tetragonal Ni$_3$Si (space group I4/mmm) by DFT-r2SCAN → N_3d(E$_F$) of Ni in states/(eV·Ni atom) 1.16, N_3p(E$_F$) of Si in states/(eV·Si atom) 0.27
tetragonal YPd$_4$Cu$_3$ (space group P4/mmm) by DFT-r2SCAN → N_4d(E$_F$) of Y in states/(eV·Y atom) 0.50, N_4d(E$_F$) of Pd in states/(eV·Pd atom) 0.14, N_3d(E$_F$) of Cu in states/(eV·Cu atom) 0.14
tetragonal Ti$_9$Fe$_2$Ru$_{18}$B$_8$ (space group P4/mbm) by DFT-r2SCAN → N_3d(E$_F$) of Ti in states/(eV·Ti atom) 0.23, N_3d(E$_F$) of Fe in states/(eV·Fe atom) 0.28, N_4d(E$_F$) of Ru in states/(eV·Ru atom) 0.31, N_2p(E$_F$) of B in states/(eV·B atom) 0.083
tetragonal WIr$_3$Ga$_2$ (space group P4/mmm) by DFT-r2SCAN → N_5d(E$_F$) of W in states/(eV·W atom) 0.62, N_5d(E$_F$) of Ir in states/(eV·Ir atom) 0.32, N_4s(E$_F$) of Ga in states/(eV·Ga atom) 0.048, N_4p(E$_F$) of Ga in states/(eV·Ga atom) 0.11
orthorhombic La$_4$AlSi$_3$ (space group Pmm2) by DFT-r2SCAN → N_5d(E$_F$) of La in states/(eV·La atom) 0.71, N_4f(E$_F$) of La in states/(eV·La atom) 0.072, N_3p(E$_F$) of Al in states/(eV·Al atom) 0.35, N_3p(E$_F$) of Si in states/(eV·Si atom) 0.17
tetragonal Pt$_4$GaSn (space group P4/mmm) by DFT-r2SCAN → N_5d(E$_F$) of Pt in states/(eV·Pt atom) 0.24, N_4s(E$_F$) of Ga in states/(eV·Ga atom) 0.072, N_4p(E$_F$) of Ga in states/(eV·Ga atom) 0.24, N_5s(E$_F$) of Sn in states/(eV·Sn atom) 0.089, N_5p(E$_F$) of Sn in states/(eV·Sn atom) 0.29
tetragonal La$_2$MgRh$_3$Ga$_4$ (space group P-4m2) by DFT-r2SCAN → N_5d(E$_F$) of La in states/(eV·La atom) 0.84, N_4f(E$_F$) of La in states/(eV·La atom) 0.11, N_4d(E$_F$) of Rh in states/(eV·Rh atom) 0.63, N_4s(E$_F$) of Ga in states/(eV·Ga atom) 0.055, N_4p(E$_F$) of Ga in states/(eV·Ga atom) 0.68
orthorhombic NiIrSn$_2$ (space group Pnnm) by DFT-r2SCAN → N_3d(E$_F$) of Ni in states/(eV·Ni atom) 0.50, N_5d(E$_F$) of Ir in states/(eV·Ir atom) 0.36, N_5s(E$_F$) of Sn in states/(eV·Sn atom) 0.048, N_5p(E$_F$) of Sn in states/(eV·Sn atom) 0.31
tetragonal Ca$_2$MgAu$_3$Ga$_4$ (space group P-4m2) by DFT-r2SCAN → N_3d(E$_F$) of Ca in states/(eV·Ca atom) 0.41, N_5d(E$_F$) of Au in states/(eV·Au atom) 0.11, N_4s(E$_F$) of Ga in states/(eV·Ga atom) 0.052, N_4p(E$_F$) of Ga in states/(eV·Ga atom) 0.65
SrFe3Si2 (space group P63/mmc) by DFT-r2SCAN → N_4d(E$_F$) of Sr in states/(eV·Sr atom) 0.34, N_3d(E$_F$) of Fe in states/(eV·Fe atom) 0.58, N_3p(E$_F$) of Si in states/(eV·Si atom) 0.22
hexagonal Sr$_2$CuAuP$_2$ (space group P-6m2) by DFT-r2SCAN → N_4d(E$_F$) of Sr in states/(eV·Sr atom) 0.18, N_3d(E$_F$) of Cu in states/(eV·Cu atom) 0.005, N_5d(E$_F$) of Au in states/(eV·Au atom) 0.028, N_3p(E$_F$) of P in states/(eV·P atom) 0.050
orthorhombic La$_3$Pd$_4$Ga$_4$ (space group Immm) by DFT-r2SCAN → N_5d(E$_F$) of La in states/(eV·La atom) 0.80, N_4f(E$_F$) of La in states/(eV·La atom) 0.085, N_4d(E$_F$) of Pd in states/(eV·Pd atom) 0.13, N_4s(E$_F$) of Ga in states/(eV·Ga atom) 0.035, N_4p(E$_F$) of Ga in states/(eV·Ga atom) 0.39
tetragonal YHfAl (space group P4/nmm) by DFT-r2SCAN → N_4d(E$_F$) of Y in states/(eV·Y atom) 0.93, N_5d(E$_F$) of Hf in states/(eV·Hf atom) 0.99, N_3p(E$_F$) of Al in states/(eV·Al atom) 0.43
monoclinic Li$_2$MnPuSe$_4$ (space group P2/m) by DFT-r2SCAN → N_3d(E$_F$) of Mn in states/(eV·Mn atom) 0.20, N_6d(E$_F$) of Pu in states/(eV·Pu atom) 0.032, N_5f(E$_F$) of Pu in states/(eV·Pu atom) 1.74, N_4p(E$_F$) of Se in states/(eV·Se atom) 0.23
EuAl3CmO7 (space group Cmm2) by DFT-r2SCAN → N_5d(E$_F$) of Eu in states/(eV·Eu atom) 0.003, N_4f(E$_F$) of Eu in states/(eV·Eu atom) 0.57, N_3p(E$_F$) of Al in states/(eV·Al atom) 0.00, curium 6d projected DOS at the Fermi energy per eV per curium atom 0.001, curium 5f projected DOS at the Fermi energy per eV per curium atom 0.003, N_2p(E$_F$) of O in states/(eV·O atom) 0.001
monoclinic RhSnSb (space group P2$_1$/c) by DFT-r2SCAN → N_4d(E$_F$) of Rh in states/(eV·Rh atom) 0.60, N_5s(E$_F$) of Sn in states/(eV·Sn atom) 0.046, N_5p(E$_F$) of Sn in states/(eV·Sn atom) 0.34, N_5s(E$_F$) of Sb in states/(eV·Sb atom) 0.024, N_5p(E$_F$) of Sb in states/(eV·Sb atom) 0.39